Relaxed structures from a DFT study of interstitial O at the threading screw (c-type) dislocation in GaN (P63mc)

They can include metastable forms and reference structures, such as a clean host or a free molecule. Learned potentials proposed many of the starting structures, and made any amorphous part.

The defect in the dipole's cell (Ga336N336O, charge -1, net moment 1 μB), relaxed in r2SCAN:
673
Lattice="17.5781 -19.2567 2.5678 20.6375 19.2567 -2.5087 0 0 10.3674" pbc="T T T"
N 15.391 13.275 -1.448
N 20.153 10.536 -1.26
N 23.319 10.561 -1.303
N 24.894 13.337 -1.291
N 18.565 13.284 -1.23
N 21.726 13.32 -1.175
N 20.121 16.081 -0.974
N 23.288 16.098 -0.999
Ga 13.757 8.685 -0.941
Ga 26.519 8.749 -0.863
Ga 15.353 11.438 -0.839
Ga 15.354 5.941 -0.673
Ga 24.935 5.986 -0.654
Ga 16.95 8.691 -0.704
Ga 23.336 8.726 -0.661
Ga 24.922 11.486 -0.726
Ga 20.146 8.706 -0.607
Ga 18.545 11.442 -0.647
Ga 21.733 11.468 -0.607
Ga 16.948 14.187 -0.625
Ga 18.554 5.955 -0.517
Ga 21.748 5.97 -0.508
Ga 20.122 14.21 -0.488
Ga 23.314 14.227 -0.517
N 4.244 3.235 -0.25
Ga 16.966 3.209 -0.333
Ga 20.162 3.22 -0.279
Ga 23.349 3.236 -0.334
Ga 18.503 16.949 -0.284
Ga 21.693 16.967 -0.239
Ga 12.2 0.464 0.017
Ga 15.393 0.469 -0.01
Ga 18.581 0.471 0.003
Ga 21.755 0.48 0.012
Ga 24.901 0.505 -0.008
N 7.491 3.218 0.056
N 32.844 3.222 0.12
N 9.26 0.387 0.233
Ga 2.626 2.285 0.233
Ga 23.385 -2.271 0.369
Ga 5.822 2.281 0.353
Ga 34.486 2.251 0.428
Ga 13.829 -2.274 0.485
N 9.05 5.927 0.492
N 31.247 5.981 0.531
Ga 26.553 -2.263 0.581
Ga 31.297 2.158 0.7
N 10.615 8.666 0.674
Ga 24.975 -5.036 0.76
N 8.946 -3.133 0.781
N 10.74 3.2 0.801
N 29.657 3.191 0.759
N 29.665 8.742 0.77
N 7.429 -5.909 0.929
Ga 12.246 -5.007 0.918
Ga 10.634 -2.234 0.941
Ga 9.049 2.379 0.868
Ga 7.389 5.018 0.868
Ga 32.887 5.029 0.907
N 31.376 -3.223 1.032
N 12.226 5.924 0.957
N 28.091 5.961 0.987
N 13.798 8.67 1.014
Ga 28.133 -5.06 1.14
Ga 8.981 7.755 1.137
N 26.497 8.734 1.092
N 15.397 11.408 1.112
Ga 10.652 -7.748 1.161
N 16.976 8.667 1.25
N 24.904 11.5 1.229
N 5.809 -3.156 1.316
N 15.382 5.904 1.284
N 24.929 5.945 1.302
N 20.155 8.689 1.346
N 23.329 8.715 1.294
N 18.57 11.433 1.306
N 21.733 11.476 1.347
N 17.005 14.166 1.326
Ga 29.74 -7.816 1.409
Ga 9.061 -4.97 1.372
N 34.588 -3.227 1.398
Ga 29.689 -2.327 1.424
N 13.808 3.127 1.429
N 26.547 3.151 1.383
Ga 10.586 5.011 1.381
Ga 29.743 5.013 1.388
N 18.567 5.92 1.438
N 21.751 5.936 1.447
N 23.308 14.257 1.438
Ga 7.476 -7.753 1.514
Ga 12.168 7.769 1.516
N 20.14 14.238 1.467
Ga 31.325 -5.068 1.632
N 16.986 3.157 1.624
N 23.362 3.173 1.624
Ga 28.127 7.805 1.581
Ga 13.759 10.517 1.609
N 32.978 -0.451 1.695
N 7.159 -0.366 1.665
N 28.249 0.321 1.715
N 20.174 3.171 1.678
Ga 26.526 10.571 1.73
N 18.527 17.013 1.676
N 21.701 17.008 1.716
Ga 5.871 -5.022 1.788
N 1.015 -0.404 1.848
N 4.156 -0.387 1.804
Ga 15.355 7.77 1.818
Ga 15.364 13.244 1.772
Ga 7.391 -2.247 1.891
N 36.064 -0.409 1.915
N 15.421 0.392 1.946
Ga 28.195 2.265 1.895
Ga 13.76 5.018 1.855
Ga 26.557 5.037 1.851
Ga 24.944 7.803 1.865
Ga 16.957 10.513 1.861
Ga 23.339 10.557 1.927
Ga 24.924 13.323 1.936
Ga 32.929 -2.378 1.963
N 29.51 -0.396 2.003
N 12.254 0.285 1.973
N 18.6 0.416 1.959
N 21.789 0.421 1.97
N 24.993 0.401 1.956
Ga 12.235 2.216 2.048
Ga 18.556 7.78 1.983
Ga 21.753 7.794 2.001
Ga 20.151 10.531 1.972
Ga 18.554 13.259 2.004
Ga 16.963 5.034 2.087
Ga 23.361 5.049 2.095
Ga 21.729 13.304 2.053
Ga 4.239 -2.276 2.185
N 2.614 2.352 2.19
Ga 20.163 5.044 2.16
Ga 23.306 16.063 2.228
N 15.406 -16.013 2.327
N 18.61 -16.019 2.256
N 17.021 -2.333 2.279
N 20.209 -2.325 2.257
N 23.4 -2.33 2.328
Ga 8.803 0.344 2.31
Ga 15.392 2.286 2.311
Ga 24.977 2.301 2.295
N 5.8 2.378 2.303
Ga 20.103 16.053 2.25
N 13.84 -2.357 2.437
Ga 18.581 2.298 2.393
Ga 21.777 2.303 2.397
N 34.456 2.332 2.383
N 17.006 -13.278 2.519
N 20.21 -13.286 2.514
N 18.615 -5.066 2.485
N 21.805 -5.068 2.524
Ga 31.397 0.264 2.549
N 18.61 -10.543 2.613
N 17.015 -7.802 2.639
N 20.211 -7.808 2.615
N 15.422 -5.071 2.591
N 26.604 -2.374 2.557
Ga 2.587 0.461 2.588
Ga 5.708 0.473 2.585
N 13.803 -13.269 2.696
N 23.42 -13.306 2.688
N 21.812 -10.556 2.681
N 15.411 -10.535 2.704
N 23.404 -7.819 2.743
N 24.988 -5.078 2.716
Ga 26.595 -0.46 2.746
Ga 17.016 -0.45 2.699
Ga 20.198 -0.445 2.7
Ga 23.39 -0.44 2.725
Ga 34.44 0.409 2.681
Ga 37.637 0.452 2.664
Ga 17.015 -16.974 2.808
N 13.817 -7.801 2.811
Ga 13.851 -0.455 2.753
N 31.286 2.179 2.795
N 8.964 2.268 2.825
N 7.419 5.051 2.822
N 25.006 -10.584 2.904
N 12.207 -10.519 2.941
N 12.235 -5.081 2.87
N 10.68 -2.418 2.902
N 32.847 5.068 2.85
N 26.577 -7.863 3.009
Ga 18.62 -3.197 2.977
Ga 21.8 -3.194 3.006
Ga 4.195 3.208 2.977
Ga 18.606 -14.221 3.069
Ga 21.787 -14.229 3.148
N 10.613 -7.757 3.118
N 28.136 -5.187 3.09
Ga 15.448 -3.202 3.071
Ga 10.717 -0.531 3.106
N 9.028 7.749 3.095
Ga 15.424 -14.22 3.153
Ga 20.199 -11.469 3.243
Ga 17.031 -5.952 3.209
Ga 20.207 -5.952 3.179
Ga 24.976 -3.192 3.166
Ga 17.019 -11.463 3.252
Ga 18.615 -8.709 3.262
Ga 21.791 -8.717 3.318
Ga 23.377 -5.96 3.297
N 9.01 -4.982 3.333
N 29.768 -2.745 3.301
Ga 7.373 3.172 3.269
Ga 32.859 3.168 3.277
N 10.63 4.961 3.342
N 29.675 4.983 3.346
Ga 13.835 -11.452 3.417
Ga 23.376 -11.486 3.398
Ga 15.435 -8.705 3.357
N 29.771 -7.859 3.363
Ga 13.857 -5.961 3.395
Ga 12.304 -3.231 3.37
Ga 24.956 -8.749 3.524
N 7.436 -7.745 3.471
N 12.209 7.736 3.475
N 28.085 7.789 3.535
Ga 12.243 -8.688 3.593
Ga 26.511 -6.024 3.581
N 31.376 -5.184 3.567
N 13.795 10.508 3.567
Ga 10.66 -11.456 3.722
Ga 10.656 -5.921 3.739
N 5.843 -4.974 3.746
Ga 28.073 -3.367 3.652
Ga 8.979 5.912 3.718
N 26.494 10.566 3.685
N 15.384 13.283 3.729
Ga 28.14 -8.751 3.842
N 32.997 -2.646 3.798
N 7.424 -2.168 3.849
N 13.805 4.977 3.813
N 26.496 5.016 3.806
Ga 31.301 5.947 3.76
N 15.387 7.75 3.774
N 24.913 7.791 3.819
N 16.975 10.52 3.814
Ga 9.066 -8.683 3.924
N 28.037 2.202 3.86
N 18.567 7.768 3.936
Ga 10.575 8.681 3.904
N 20.151 10.539 3.925
N 23.322 10.557 3.881
N 24.895 13.331 3.892
Ga 29.721 -6.022 3.98
Ga 9.076 -3.157 3.986
Ga 29.672 -0.976 3.982
N 12.248 2.174 3.993
Ga 10.568 3.131 3.994
Ga 29.715 3.126 3.991
N 16.981 5.004 4.041
N 23.331 5.029 4.048
N 21.742 7.784 3.954
Ga 29.708 8.729 3.994
N 18.557 13.297 3.957
N 21.723 13.321 4.008
N 4.245 -2.23 4.14
N 31.549 -0.824 4.104
N 20.159 5.02 4.113
Ga 7.476 -5.921 4.155
N 24.917 2.271 4.246
Ga 12.16 5.921 4.184
Ga 28.135 5.954 4.197
Ga 13.757 8.686 4.241
N 20.11 16.086 4.206
N 23.285 16.096 4.184
Ga 31.334 -3.336 4.267
N 15.395 2.245 4.265
N 18.577 2.263 4.347
Ga 26.531 8.727 4.316
Ga 15.35 11.445 4.339
N 21.755 2.271 4.351
Ga 5.886 -3.17 4.54
N 2.622 0.501 4.541
N 5.837 0.532 4.517
Ga 15.355 5.941 4.511
Ga 24.95 5.971 4.528
Ga 16.95 8.694 4.478
Ga 23.342 8.72 4.522
Ga 18.541 11.449 4.537
Ga 24.926 11.479 4.456
Ga 16.932 14.198 4.545
N 37.627 0.501 4.619
Ga 26.564 3.219 4.603
Ga 20.147 8.707 4.576
Ga 21.734 11.467 4.576
Ga 34.518 -3.261 4.676
N 13.783 -0.503 4.709
N 16.99 -0.487 4.653
N 20.179 -0.481 4.654
N 23.349 -0.483 4.678
N 26.473 -0.489 4.704
N 34.407 0.574 4.66
Ga 13.752 3.195 4.652
Ga 18.557 5.955 4.666
Ga 21.754 5.968 4.675
Ga 20.121 14.214 4.695
Ga 23.315 14.224 4.666
N 17.004 -16.912 4.766
Ga 23.361 3.23 4.849
N 18.607 -3.222 4.932
Ga 7.497 -0.402 4.902
Ga 28.144 0.455 4.931
N 4.241 3.235 4.934
Ga 16.969 3.209 4.85
Ga 20.167 3.218 4.905
Ga 18.503 16.97 4.891
Ga 21.689 16.968 4.943
N 18.602 -14.172 5.023
N 15.398 -3.223 5.027
N 21.81 -3.225 4.963
Ga 4.238 -0.448 5.037
N 15.406 -14.173 5.106
N 21.797 -14.172 5.101
N 20.213 -5.964 5.133
N 25.017 -3.232 5.128
Ga 1.019 -0.455 5.073
N 10.463 -0.402 5.087
Ga 36.001 -0.446 5.128
N 17.007 -11.434 5.205
N 20.206 -11.44 5.196
N 18.61 -8.699 5.214
N 17.009 -5.957 5.163
Ga 12.2 0.463 5.201
Ga 15.395 0.469 5.173
Ga 18.586 0.47 5.186
Ga 21.769 0.477 5.195
Ga 24.936 0.497 5.169
N 7.49 3.22 5.24
N 32.869 3.44 5.246
N 15.407 -8.69 5.309
N 21.811 -8.712 5.272
N 23.414 -5.976 5.254
N 12.17 -3.195 5.333
Ga 32.677 -0.004 5.286
N 23.405 -11.462 5.352
N 13.807 -11.429 5.368
N 13.799 -5.949 5.351
N 9.259 0.387 5.416
Ga 2.621 2.286 5.417
Ga 18.595 -16.05 5.485
N 12.202 -8.685 5.548
N 25.005 -8.741 5.481
N 26.602 -5.993 5.54
Ga 17.016 -2.278 5.508
Ga 20.206 -2.277 5.486
Ga 5.819 2.281 5.537
Ga 15.413 -16.06 5.553
N 28.23 -3.216 5.625
Ga 23.395 -2.27 5.556
Ga 34.449 2.376 5.61
Ga 17.013 -13.296 5.747
Ga 20.192 -13.298 5.744
N 10.615 -11.456 5.679
N 10.592 -5.921 5.698
Ga 18.617 -5.029 5.715
Ga 13.83 -2.275 5.669
O 31.258 1.139 5.736
N 9.052 5.933 5.677
N 31.232 6.037 5.724
Ga 18.61 -10.539 5.843
N 28.193 -8.754 5.8
Ga 20.208 -7.786 5.846
Ga 15.431 -5.027 5.821
Ga 21.802 -5.031 5.755
Ga 26.577 -2.254 5.775
Ga 13.833 -13.294 5.908
Ga 23.374 -13.312 5.915
Ga 15.429 -10.533 5.931
Ga 21.793 -10.548 5.911
N 9.024 -8.688 5.88
Ga 17.024 -7.78 5.868
N 29.782 -5.987 5.942
Ga 24.981 -5.031 5.947
N 29.501 3.398 5.932
N 10.62 8.68 5.859
Ga 13.837 -7.776 6.041
Ga 23.39 -7.796 5.974
N 8.946 -3.136 5.964
N 10.739 3.202 5.984
N 29.651 8.769 5.952
Ga 24.976 -10.571 6.134
N 7.43 -5.916 6.112
Ga 12.245 -5.01 6.101
Ga 10.633 -2.236 6.125
Ga 9.048 2.38 6.051
Ga 7.391 5.022 6.052
Ga 32.936 5.185 6.101
N 12.226 5.928 6.141
Ga 12.243 -10.529 6.166
Ga 26.564 -7.81 6.243
N 31.374 -3.177 6.23
Ga 31.301 2.868 6.196
N 28.018 6.048 6.15
N 13.798 8.677 6.197
Ga 10.652 -7.756 6.343
Ga 28.149 -5.031 6.331
Ga 8.986 7.764 6.32
N 26.471 8.765 6.27
N 15.398 11.418 6.294
N 16.973 8.671 6.432
N 24.894 11.51 6.41
N 5.808 -3.159 6.499
N 15.381 5.907 6.468
N 24.909 5.96 6.483
N 20.149 8.695 6.529
N 23.319 8.722 6.476
N 18.563 11.446 6.49
N 21.73 11.478 6.529
N 16.989 14.197 6.495
Ga 29.741 -7.81 6.593
Ga 9.061 -4.974 6.555
N 34.522 -3.181 6.63
N 13.807 3.128 6.613
N 26.511 3.183 6.56
Ga 10.586 5.014 6.564
Ga 29.655 5.175 6.591
N 18.564 5.922 6.621
N 21.743 5.941 6.629
N 20.142 14.236 6.649
N 23.306 14.258 6.62
Ga 7.478 -7.761 6.696
Ga 29.752 -2.201 6.678
Ga 12.169 7.774 6.7
Ga 31.328 -5.04 6.785
N 7.157 -0.368 6.847
N 16.984 3.158 6.808
N 23.352 3.18 6.806
Ga 28.097 7.861 6.768
Ga 13.762 10.522 6.795
N 18.566 17.008 6.84
N 28.249 0.383 6.899
N 20.17 3.173 6.861
Ga 26.515 10.59 6.915
N 21.714 17.006 6.897
Ga 5.871 -5.025 6.971
N 1.009 -0.403 7.028
N 4.154 -0.388 6.987
Ga 13.759 5.02 7.039
Ga 26.533 5.064 7.036
Ga 15.354 7.772 7.002
Ga 24.934 7.815 7.048
Ga 16.956 10.515 7.045
Ga 15.376 13.242 6.967
Ga 7.39 -2.249 7.074
N 32.889 -0.37 7.15
N 36.052 -0.389 7.079
N 15.422 0.394 7.129
N 18.601 0.417 7.142
N 24.988 0.414 7.132
Ga 28.164 2.331 7.08
Ga 23.334 10.562 7.11
Ga 24.922 13.329 7.12
Ga 32.902 -2.283 7.233
N 12.254 0.287 7.156
N 21.789 0.422 7.152
Ga 12.235 2.217 7.231
Ga 18.553 7.782 7.167
Ga 21.747 7.798 7.184
Ga 20.146 10.538 7.155
Ga 18.547 13.274 7.185
Ga 21.73 13.303 7.237
N 29.476 -0.318 7.303
Ga 16.961 5.036 7.27
Ga 20.159 5.045 7.343
Ga 23.35 5.055 7.278
N 18.603 -16.019 7.442
Ga 4.238 -2.277 7.367
N 20.217 -2.324 7.441
N 2.61 2.352 7.373
Ga 20.122 16.044 7.436
Ga 23.314 16.061 7.411
N 15.408 -15.982 7.513
N 17.024 -2.332 7.462
N 23.418 -2.326 7.514
Ga 8.801 0.343 7.492
Ga 15.391 2.287 7.495
Ga 24.965 2.312 7.477
N 5.798 2.377 7.486
N 13.842 -2.355 7.62
Ga 18.579 2.298 7.576
Ga 21.772 2.305 7.579
N 34.418 2.393 7.564
N 17.018 -13.265 7.701
N 20.214 -13.284 7.698
N 18.621 -5.062 7.668
N 21.816 -5.065 7.709
Ga 31.261 0.661 7.691
N 18.618 -10.537 7.796
N 17.023 -7.793 7.82
N 20.218 -7.803 7.799
N 15.426 -5.067 7.774
N 26.65 -2.344 7.752
Ga 2.586 0.461 7.769
Ga 5.707 0.472 7.767
Ga 37.637 0.456 7.844
N 23.423 -13.301 7.872
N 13.842 -13.196 7.864
N 21.817 -10.551 7.865
N 15.427 -10.51 7.883
N 23.414 -7.811 7.928
N 25.01 -5.062 7.901
Ga 13.851 -0.453 7.936
Ga 17.017 -0.449 7.882
Ga 20.199 -0.444 7.883
Ga 23.39 -0.435 7.906
Ga 26.594 -0.429 7.916
Ga 34.482 0.475 7.871
Ga 17.002 -16.967 7.995
N 13.821 -7.792 7.994
N 8.963 2.268 8.008
N 7.419 5.05 8.005
N 25.014 -10.57 8.089
N 12.21 -10.497 8.123
N 12.236 -5.076 8.053
N 10.68 -2.415 8.084
N 31.19 2.592 8.087
N 32.867 5.14 8.058
N 26.599 -7.825 8.197
Ga 18.625 -3.194 8.16
Ga 21.812 -3.191 8.189
Ga 4.193 3.207 8.16
Ga 15.435 -14.188 8.335
Ga 18.609 -14.218 8.252
Ga 21.79 -14.227 8.332
N 10.611 -7.747 8.3
N 28.199 -5.093 8.287
Ga 15.451 -3.198 8.254
Ga 25.01 -3.176 8.349
Ga 10.718 -0.529 8.289
N 9.029 7.748 8.278
Ga 17.027 -11.452 8.435
Ga 20.204 -11.466 8.427
Ga 18.621 -8.703 8.445
Ga 17.037 -5.945 8.392
Ga 20.215 -5.948 8.363
Ga 15.444 -8.687 8.54
Ga 21.799 -8.711 8.502
N 29.786 -7.829 8.549
Ga 23.394 -5.95 8.48
N 9.009 -4.978 8.515
Ga 7.372 3.171 8.452
N 10.63 4.96 8.526
N 29.62 5.117 8.543
Ga 23.383 -11.479 8.581
Ga 13.855 -11.401 8.601
Ga 13.859 -5.953 8.578
Ga 12.306 -3.227 8.553
N 29.941 -2.504 8.623
Ga 32.901 3.264 8.551
Ga 24.973 -8.728 8.706
N 7.43 -7.734 8.654
N 31.422 -5.125 8.737
N 12.209 7.736 8.658
N 28.065 7.835 8.724
Ga 12.245 -8.67 8.776
Ga 26.558 -5.973 8.758
Ga 28.202 -3.254 8.836
N 13.797 10.507 8.75
Ga 10.654 -11.405 8.908
Ga 10.656 -5.912 8.923
N 5.841 -4.971 8.929
Ga 8.979 5.911 8.901
Ga 31.296 5.992 8.945
N 26.487 10.583 8.87
Ga 28.152 -8.733 9.026
N 7.426 -2.166 9.032
N 28.011 2.283 9.033
N 13.805 4.977 8.996
N 26.478 5.051 8.994
N 15.386 7.749 8.957
N 24.905 7.805 9.003
N 16.977 10.515 8.998
Ga 9.062 -8.663 9.108
N 18.566 7.767 9.12
N 21.739 7.786 9.137
Ga 10.574 8.679 9.087
Ga 29.756 -5.989 9.164
Ga 9.078 -3.153 9.169
N 33.011 -2.303 9.197
N 12.248 2.175 9.175
Ga 10.567 3.131 9.177
Ga 29.663 3.28 9.174
N 16.979 5.004 9.225
N 23.322 5.035 9.232
Ga 29.704 8.748 9.182
Ga 7.475 -5.913 9.34
N 4.251 -2.229 9.323
Ga 29.771 -0.708 9.3
N 20.155 5.02 9.297
N 15.394 2.245 9.449
N 24.902 2.281 9.432
Ga 12.16 5.92 9.368
Ga 28.104 6.011 9.4
Ga 31.415 -3.338 9.488
N 18.574 2.263 9.531
N 21.748 2.273 9.534
Ga 5.889 -3.168 9.724
N 2.64 0.502 9.722
N 5.843 0.532 9.7
Ga 34.549 -3.253 9.836
N 16.987 -0.486 9.837
N 20.17 -0.481 9.837
N 31.323 0.433 9.772
N 34.534 0.517 9.8
N 37.674 0.497 9.8
Ga 13.751 3.195 9.835
Ga 26.536 3.249 9.787
N 13.782 -0.502 9.892
N 23.327 -0.482 9.86
N 26.413 -0.492 9.876
N 16.993 -16.906 9.952
N 18.604 -3.221 10.115
N 21.804 -3.226 10.145
Ga 32.915 -0.51 10.121
Ga 7.501 -0.402 10.086
Ga 28.033 0.488 10.109
N 18.602 -14.171 10.206
N 15.397 -3.221 10.21
Ga 4.248 -0.448 10.221
N 15.408 -14.156 10.29
N 21.796 -14.173 10.285
N 17.009 -5.954 10.346
N 20.211 -5.963 10.316
N 25.002 -3.236 10.307
Ga 1.048 -0.46 10.259
Ga 36.081 -0.474 10.318
N 10.464 -0.401 10.27
N 17.009 -11.428 10.388
N 20.207 -11.44 10.379
N 18.611 -8.697 10.398
N 23.41 -5.978 10.436
N 23.405 -11.463 10.534
N 15.411 -8.681 10.494
N 21.81 -8.712 10.455
N 13.8 -5.944 10.534
N 12.169 -3.193 10.517
N 13.815 -11.402 10.555
Ga 15.41 -16.041 10.739
Ga 18.592 -16.049 10.668
N 12.203 -8.672 10.732
N 25.004 -8.743 10.661
N 26.596 -5.998 10.713
Ga 17.015 -2.277 10.692
Ga 20.202 -2.277 10.669
N 28.203 -3.238 10.785
Ga 17.018 -13.289 10.933
Ga 20.193 -13.298 10.928
N 10.613 -11.418 10.863
N 10.592 -5.915 10.882
Ga 18.617 -5.027 10.899
Ga 21.8 -5.032 10.937
Ga 18.613 -10.537 11.028
N 28.193 -8.754 10.982
Ga 20.208 -7.786 11.029
Ga 15.432 -5.025 11.005
Ga 13.855 -13.256 11.113
Ga 23.373 -13.314 11.098
Ga 15.437 -10.52 11.12
Ga 21.793 -10.549 11.094
N 9.021 -8.672 11.065
Ga 17.027 -7.776 11.054
N 29.786 -5.989 11.12
Ga 13.839 -7.77 11.226
Ga 23.389 -7.798 11.156
Ga 24.975 -10.574 11.316
Ga 12.247 -10.512 11.354
Ga 26.559 -7.816 11.422
